DFT (LDA) run on TaNb₂Si₆ [I2₁2₁2₁], ordered, space group I212121, 67% unlike pairs finished: DOS near E_F (about ±0.4 eV) = 0.317 states/eV per atom
DFT-r2SCAN run on Mn₃Al₅ [Cmmm] finished: DOS near E_F (about ±0.4 eV) = 0.370 states/eV per atom, highest spin magnetic moment among all atomic sites = 2.998 μB